DFT results

Mg5InAl (space group C2/c) | DFT-r2SCAN | unscreened free-electron (Drude) plasma energy 6.11 eV | minimum unscreened plasma energy over polarizations 5.64 eV | lowest plasmon excitation energy 11.73 eV | negative of the ratio of the real to the imaginary part of the permittivity at 633 nm 1.6 | solar absorptance of an opaque sample 17 % | luminous transmittance of a 10 nm thick film 15 %
CaAg (space group Pm-3m) | DFT-r2SCAN | unscreened free-electron (Drude) plasma energy 6.57 eV | lowest plasmon excitation energy 10.16 eV | negative of the ratio of the real to the imaginary part of the permittivity at 633 nm 1.1 | solar absorptance of an opaque sample 29 % | luminous transmittance of a 10 nm thick film 51 % | average interband ε₂ between 800 and 2500 nm 3.4
AgZr$_4$Sc$_5$ (space group P4/mmm) | DFT-r2SCAN | unscreened free-electron (Drude) plasma energy 2.96 eV | minimum unscreened plasma energy over polarizations 2.11 eV | lowest plasmon excitation energy 14.36 eV | negative of the ratio of the real to the imaginary part of the permittivity at 633 nm 0.21 | solar absorptance of an opaque sample 39 % | luminous transmittance of a 10 nm thick film 27 %
ZnZr$_2$ (space group I4/mcm) | DFT-r2SCAN | unscreened free-electron (Drude) plasma energy 2.92 eV | minimum unscreened plasma energy over polarizations 2.79 eV | lowest plasmon excitation energy 16.16 eV | negative of the ratio of the real to the imaginary part of the permittivity at 633 nm 0.33 | solar absorptance of an opaque sample 37 % | luminous transmittance of a 10 nm thick film 20 %
Cu$_3$RhY$_2$Ge$_4$ (space group P$\bar{4}$m2) | DFT-r2SCAN | unscreened free-electron (Drude) plasma energy 4.84 eV | minimum unscreened plasma energy over polarizations 4.30 eV | lowest plasmon excitation energy 15.63 eV | negative of the ratio of the real to the imaginary part of the permittivity at 633 nm 0.19 | solar absorptance of an opaque sample 39 % | luminous transmittance of a 10 nm thick film 28 %
Fe$_3$Hf$_5$ (space group P4/mmm) | DFT-r2SCAN | unscreened free-electron (Drude) plasma energy 3.33 eV | minimum unscreened plasma energy over polarizations 2.70 eV | lowest plasmon excitation energy 18.55 eV | negative of the ratio of the real to the imaginary part of the permittivity at 633 nm 0.00 | solar absorptance of an opaque sample 44 % | luminous transmittance of a 10 nm thick film 25 %
Pd$_2$Ba$_4$O (space group I4/mmm) | DFT-r2SCAN | unscreened free-electron (Drude) plasma energy 2.82 eV | minimum unscreened plasma energy over polarizations 1.99 eV | lowest plasmon excitation energy 1.45 eV | transparency bandwidth above the plasmon resonance 0.00 eV | solar absorptance of an opaque sample 56 % | luminous transmittance of a 10 nm thick film 40 %
Al$_8$Co$_2$Yb (space group Pbam) | DFT-r2SCAN | unscreened free-electron (Drude) plasma energy 2.52 eV | minimum unscreened plasma energy over polarizations 1.26 eV | lowest plasmon excitation energy 16.38 eV | solar absorptance of an opaque sample 44 % | luminous transmittance of a 10 nm thick film 20 % | width of the hyperbolic region 0.00 eV
LiV6O13 (space group C2/m) | r2SCAN+U | unscreened free-electron (Drude) plasma energy 0.73 eV | minimum unscreened plasma energy over polarizations 0.07 eV | lowest plasmon excitation energy 9.66 eV | solar absorptance of an opaque sample 77 % | luminous transmittance of a 10 nm thick film 76 % | width of the hyperbolic region 0.05 eV
Zr2CuGe2 (space group C2/m) | DFT-r2SCAN | unscreened free-electron (Drude) plasma energy 3.22 eV | minimum unscreened plasma energy over polarizations 2.79 eV | lowest plasmon excitation energy 17.12 eV | solar absorptance of an opaque sample 48 % | luminous transmittance of a 10 nm thick film 24 % | width of the hyperbolic region 0.00 eV
CdRbCs$_2$F$_6$ (space group Fm$\bar{3}$m) | DFT-r2SCAN | unscreened free-electron (Drude) plasma energy 1.23 eV | lowest plasmon excitation energy 0.84 eV | transparency bandwidth above the plasmon resonance 0.38 eV | solar absorptance of an opaque sample 86 % | luminous transmittance of a 10 nm thick film 78 % | average interband ε₂ between 800 and 2500 nm 0.51
PtGd$_2$ (space group Pnma) | DFT-r2SCAN | unscreened free-electron (Drude) plasma energy 2.78 eV | minimum unscreened plasma energy over polarizations 2.29 eV | lowest plasmon excitation energy 12.64 eV | negative of the ratio of the real to the imaginary part of the permittivity at 633 nm 0.14 | solar absorptance of an opaque sample 48 % | luminous transmittance of a 10 nm thick film 35 %
WV$_2$B$_6$ (space group P6/mmm) | DFT-r2SCAN | unscreened free-electron (Drude) plasma energy 6.43 eV | minimum unscreened plasma energy over polarizations 5.99 eV | negative of the ratio of the real to the imaginary part of the permittivity at 633 nm 0.81 | solar absorptance of an opaque sample 30 % | luminous transmittance of a 10 nm thick film 26 % | width of the hyperbolic region 0.00 eV
TaMoIr6 (space group P4/mmm) | DFT-r2SCAN | unscreened free-electron (Drude) plasma energy 5.52 eV | solar absorptance of an opaque sample 36 % | luminous transmittance of a 10 nm thick film 9 % | width of the hyperbolic region 0.00 eV | average interband ε₂ between 800 and 2500 nm 44
Ga$_2$Co$_4$Mn$_2$C (space group I4/mmm) | DFT-r2SCAN | unscreened free-electron (Drude) plasma energy 3.37 eV | minimum unscreened plasma energy over polarizations 3.23 eV | lowest plasmon excitation energy 17.41 eV | solar absorptance of an opaque sample 49 % | luminous transmittance of a 10 nm thick film 21 % | width of the hyperbolic region 0.00 eV
ZnTiZrHf (space group P4mm) | DFT-r2SCAN | unscreened free-electron (Drude) plasma energy 3.70 eV | minimum unscreened plasma energy over polarizations 2.76 eV | lowest plasmon excitation energy 15.82 eV | negative of the ratio of the real to the imaginary part of the permittivity at 633 nm 0.46 | solar absorptance of an opaque sample 40 % | luminous transmittance of a 10 nm thick film 29 %